product complex of the gas-phase reaction Hf(MeCp)2(CH3)2 + HOSiH2OSiH2OH → Hf(OSiH2OSiH2OH)(MeCp)(CH3)2 + MeCpH, singlet; second reactant: a molecular model of a pair of neighbouring silanols; surface modeled: silica; MeCpH: 1-methylcyclopentadiene | ωB97X-D3(BJ) | entropy at 298 K and 1 bar relative to the separated reactants: -189.2 J/(mol K) | Hf-O distance (additional bond between the two reactants): 2.45 Å | Hf-O Mayer bond order (additional bond between the two reactants): 0.27 | total Hirshfeld charge on the first reactant's atoms: 0.19 e
an intermediate of the gas-phase ligand exchange Ni(CH2CHCH2)2 + AlH3 → NiH(CH2CHCH2) + AlH2(CH2CHCH2), singlet, with both the old and the new bonds | ωB97X-D3(BJ) | entropy at 298 K and 1 bar relative to the separated reactants: -142.5 J/(mol K) | Ni-Al distance (additional bond between the two reactants): 2.57 Å | Ni-Al Mayer bond order (additional bond between the two reactants): 0.26 | total Hirshfeld charge on the first reactant's atoms: 0.15 e
pre-reaction complex of the gas-phase reaction WCl<sub>5</sub> + SiF(OSiH<sub>3</sub>)<sub>3</sub> → WCl<sub>4</sub>F + SiCl(OSiH<sub>3</sub>)<sub>3</sub>, doublet; second reactant: a molecular model of a fluoride; surface modeled: silica | ωB97X-D3(BJ) | entropy at 298 K and 1 bar relative to the separated reactants: -205.1 J/(mol K) | W-O distance (additional bond between the two reactants): 2.27 Å | W-O Mayer bond order (additional bond between the two reactants): 0.27 | total Hirshfeld charge on the first reactant's atoms: -0.04 e | net spin population on the first reactant's atoms: 0.98
reactant-complex minimum on the gas-phase potential energy surface for the oxidative addition CuI + SiH<sub>2</sub>Cl<sub>2</sub> → CuH(SiHCl<sub>2</sub>)I, singlet spin state | ωB97X-D3(BJ) | entropy at 298 K and 1 bar relative to the separated reactants: -136.2 J/(mol K) | Cu-Cl distance (additional bond between the two reactants): 2.24 Å | Cu-Cl Mayer bond order (additional bond between the two reactants): 0.48 | total Hirshfeld charge on the first reactant's atoms: -0.15 e
gas-phase adduct of BCl<sub>3</sub> with HN(CH<sub>3</sub>)<sub>2</sub> preceding protonolysis to BCl<sub>2</sub>N(CH<sub>3</sub>)<sub>2</sub> and HCl, singlet spin state | ωB97X-D3(BJ) | entropy at 298 K and 1 bar relative to the separated reactants: -175.0 J/(mol K) | total Hirshfeld charge on the first reactant's atoms: -0.40 e
Al(CH<sub>3</sub>)<sub>3</sub>···B(OH)(OSiH<sub>3</sub>)<sub>2</sub> reactant complex leading to Al(OB(OSiH<sub>3</sub>)<sub>2</sub>)(CH<sub>3</sub>)<sub>2</sub> and CH<sub>4</sub> in the gas phase, singlet; second reactant: a molecular model of boron's hydroxyl; surface modeled: silica | ωB97X-D3(BJ) | entropy at 298 K and 1 bar relative to the separated reactants: -184.5 J/(mol K) | Al-O distance (additional bond between the two reactants): 2.04 Å | Al-O Mayer bond order (additional bond between the two reactants): 0.37 | total Hirshfeld charge on the first reactant's atoms: -0.19 e
product complex of the gas-phase ligand exchange Ru(acac)2(CO)2 + SiH2Cl2 → Ru(acac)Cl(CO)2 + SiH2ClOC(CH3)(CHC(CH3)(O)), singlet; acac: acetylacetonate | ωB97X-D3(BJ) | entropy at 298 K and 1 bar relative to the separated reactants: -179.8 J/(mol K) | Ru-Cl distance (additional bond between the two reactants): 2.49 Å | Ru-Cl Mayer bond order (additional bond between the two reactants): 0.46 | total Hirshfeld charge on the first reactant's atoms: 0.27 e
reactant complex of the gas-phase oxidative addition RhCp(CO) + SiH2Cl2 → RhH(SiHCl2)Cp(CO), singlet spin state | ωB97X-D3(BJ) | entropy at 298 K and 1 bar relative to the separated reactants: -173.8 J/(mol K) | Rh-Cl distance (additional bond between the two reactants): 2.39 Å | Rh-Cl Mayer bond order (additional bond between the two reactants): 0.48 | total Hirshfeld charge on the first reactant's atoms: 0.11 e
the reactant complex of the gas-phase ligand exchange ScCp2Cl + BH3 → ScHCp2 + BH2Cl, singlet | ωB97X-D3(BJ) | entropy at 298 K and 1 bar relative to the separated reactants: -161.7 J/(mol K) | Sc-B distance (additional bond between the two reactants): 2.56 Å | Sc-B Mayer bond order (additional bond between the two reactants): 0.26 | C-B distance (additional bond between the two reactants): 1.77 Å | C-B Mayer bond order (additional bond between the two reactants): 0.64 | total Hirshfeld charge on the first reactant's atoms: 0.25 e
pre-reactive complex in the gas-phase reaction of TaF<sub>5</sub> with HN(CH<sub>3</sub>)<sub>2</sub> forming Ta(N(CH<sub>3</sub>)<sub>2</sub>)F<sub>4</sub> and HF, singlet spin state | ωB97X-D3(BJ) | entropy at 298 K and 1 bar relative to the separated reactants: -169.6 J/(mol K) | total Hirshfeld charge on the first reactant's atoms: -0.30 e
gas-phase adduct of MoOF<sub>4</sub> with CH<sub>3</sub>OH preceding protonolysis to MoO(CH<sub>3</sub>O)F<sub>3</sub> and HF, singlet spin state | ωB97X-D3(BJ) | entropy at 298 K and 1 bar relative to the separated reactants: -143.6 J/(mol K) | total Hirshfeld charge on the first reactant's atoms: -0.17 e
reactant-complex minimum on the gas-phase potential energy surface for the oxidative addition Ni(PF<sub>3</sub>)<sub>3</sub> + HCl → NiHCl(PF<sub>3</sub>)<sub>3</sub>, singlet spin state | ωB97X-D3(BJ) | entropy at 298 K and 1 bar relative to the separated reactants: -126.1 J/(mol K) | total Hirshfeld charge on the first reactant's atoms: -0.21 e